DFT results

[rev-vdW-DF2] NbSe₃TeW (space group P3m1), Sb_Se (site 3 of 3), (0001)-oriented, in-plane biaxial strain of -1%, 1 of 12 sites doped (remark: doubtful): average DOS within approximately ±0.4 eV of the Fermi level = 0.572 states/eV per atom
[r2SCAN] Si3CGe2 (space group P3m1), neutral Si vacancy (next to 1 C), 24-atom cell: average DOS within approximately ±0.4 eV of the Fermi level = 0.214 states/eV per atom